According to HSE06@PBE, cotunnite HfO2 [Pnma, #62] has a calculated VBM–CBM gap of 5.18 eV. Experimentally, HfO2 (phase not stated) has a band gap of 5.68 eV (approximate value). According to DFT (PBE), a ScY2AlO6(11-20) slab [P-6m2, #187] (3.5 Å film) has an EA of 2.36 eV.